Calculated properties

HSE06 predicts that the (110) surface of Mo1 Ta3 (Fm-3m, cubic) (4.6 Å slab) has a DOS near E$_{F}$ (about ±0.2 eV) of 0.924 states/eV per atom.
HSE06 predicts that the (11-20) surface of Rh3 Sb1 Zn2 (P-3m1, trigonal) (4.3 Å slab) has a computed energy band gap of 0.00 eV.
r2SCAN gives the point defect As$_\text{Ga}^{0}$ (site 2 of 6) in Al1 As4 Ga3 (P3m1, trigonal) (48-atom supercell, referenced to the pure elements) a defect formation energy of 2.37 eV.
r2SCAN+rVV10+SOC predicts that the point defect Ir$_\text{Pt}$ in Ca3 In3 Pt2 (P31m, trigonal) (sublattice concentration 1/6) has a DOS near E$_{F}$ (about ±0.4 eV) of 0.521 states/eV per atom.
HSEsol predicts that a (001)-oriented film of La1 Sn1 (approximately 13 Å thick) has a DOS near E$_{F}$ (about ±0.2 eV) of 0.491 states/eV per atom.
r2SCAN predicts that K1 Na1 Nb1 O6 Ta1 (Pmmm, orthorhombic) has a m$_{e}$* of 0.42 m_e.
r2SCAN+D3(BJ) predicts that the point defect Au$_\text{Mg}$ in Mg1 Se1 Te5 Zn5 (P3m1, trigonal) (sublattice concentration 1/4) (remark: doubtful) has a net μ$_{spin}$ per cell of 0.333 μ_B and a highest spin moment of any atom of 0.066 μ_B.
r2SCAN gives the point defect Cd$_\text{In}$ in In1 Pt1 Rh2 (I4/mmm, tetragonal) (sublattice concentration 1/8) a DOS near E$_{F}$ (about ±0.4 eV) of 1.058 states/eV per atom.
GW (G0W0@r2SCAN) gives F2 Ge1 Si1 Sr2 (Cm, monoclinic) a computed energy band gap of 1.43 eV.
PBEsol gives the point defect V$_\text{Cl}^{0}$ (site 2 of 2) in Cl6 In2 K1 La1 (R3, rhombohedral) (simulation box of 30 atoms) a net μ$_{spin}$ per cell of 1 μ_B and a highest spin moment of any atom of 0.158 μ_B.
PBEsol+D3(BJ) predicts that Au3Sb2 (P-3m1) has a DOS near E$_{F}$ (about ±0.2 eV) of 0.398 states/eV per atom.
PBEsol+DMFT gives K2NiF4-type Sr$_{2}$RuO$_{4}$ a long-time d-shell moment in the paramagnet (maximum over sites) of 0.820 μ_B and a largest instantaneous d-electron local moment of 1.728 μ_B.
HSE12s gives the (001) surface of Be1 P2 (P2$_{1}$/c, monoclinic) (10.3 Å slab) a computed minimum vertical band gap of 0.834 eV.
r2SCAN predicts that Ni1 Pd2 Se4 (Imma, orthorhombic) has a DOS near E$_{F}$ (about ±0.4 eV) of 0.516 states/eV per atom.
r2SCAN gives a neutral Cl-on-Cu antisite (4-fold site) in RbCuCl3 (I4/mmm) (30-atom cell) a net μ$_{spin}$ per cell of 0.000 μ_B and a highest spin moment of any atom of 0.373 μ_B.
HSE06 predicts that Au1 Cu4 (Immm, orthorhombic) has a DOS near E$_{F}$ (about ±0.4 eV) of 0.225 states/eV per atom.
r2SCAN predicts that the (010) surface of Fe2 Nb2 O7 (C2/m, monoclinic) (8.1 Å slab) has a specific surface energy of 0.53 J m⁻².
r2SCAN+SOC predicts that the (010) surface of PdIn2 (Fddd) (9.8 Å film) has a DOS near E$_{F}$ (about ±0.2 eV) of 0.355 states/eV per atom.
r2SCAN+D3(BJ) predicts that a 2D sheet of In1 Si1 Te3 (P-31m, trigonal) (2-layer slab) has an E$_{vac}$ − E$_{VBM}$ of 5.41 eV.
PBEsol gives the point defect Se$_\text{Sb}$ in Au1 Sb1 Sn1 (P2$_{1}$3, cubic) (sublattice concentration 1/8) an energy of substitution of -0.25 eV.
r2SCAN predicts that the (11-20) surface of MnPbTeO6 (P312) (5.1 Å film) (remark: not the ground state) has an E$_{vac}$ − E$_{VBM}$ of 6.70 eV.
r2SCAN gives Si substituting for As (5-fold site) in La2Pd4GeAs3 (C222) (1 in 9) an energy of substitution of 0.13 eV.
r2SCAN+SOC gives Hf1 Mg1 Sc1 (P4/nmm, tetragonal) a DOS near E$_{F}$ (about ±0.2 eV) of 0.834 states/eV per atom.
HSEsol predicts that Li substituting for Ta (site 2 of 2) in 4Hb-TaS2 (P63/mmc) (1 in 12) has a DOS near E$_{F}$ (about ±0.4 eV) of 0.368 states/eV per atom.
HISS gives the (11-20) surface of CsRbZn2P2 (P-3m1) (8.1 Å film) a computed minimum vertical band gap of 2.200 eV.
r2SCAN+rVV10 predicts that Nb substituting for Ta (site 2 of 2) in SrTa2V2O11 (Cm) (1 in 4) has an energy of substitution of 0.78 eV.
r2SCAN predicts that MnAl6Si2 (P-62m) has a DOS near E$_{F}$ (about ±0.2 eV) of 0.281 states/eV per atom, an arithmetic mean of the Voigt and Reuss shear moduli of 61.61 GPa, an E$_{VRH}$ of 154.3 GPa, a c$_{11}$ of 205.7 GPa, a c$_{12}$ of 67.91 GPa and a c$_{13}$ of 70.38 GPa.
PET-OMat-S+D3(BJ) (machine-learned potential) gives the point defect V$_\text{Y}^{0}$ in Cu1 Se7 Si1 Y3 (P6$_{3}$, hexagonal) (24-atom supercell, referenced to the pure elements) a defect formation energy of 7.21 eV.
PBEsol predicts that the (101) surface of Ba1 La4 (I4/mmm, tetragonal) (3.7 Å slab) has a vacuum work function of 2.92 eV.
LDA gives a neutral I interstitial in CsGeO6I (P312) (27-atom cell, from the pure elements) (remark: doubtful: it includes the strain energy of another functional's geometry) a defect formation energy of 1.18 eV.
HSE06 predicts that zinc replacing boron (site 1 of 6) in AsB8N3P4 (Pmm2) (6.25% Zn) (remark: doubtful: a missing or small moment may come from starting with too little spin, or none) has a computed energy separation between the highest filled and lowest empty states of 0.000 eV, a net μ$_{spin}$ per cell of 0.000 μ_B and a highest spin moment of any atom of 0.000 μ_B.
PBEsol gives a (0001)-oriented film of Ir3 Rh1 (approximately 11 Å thick) a DOS near E$_{F}$ (about ±0.2 eV) of 1.346 states/eV per atom.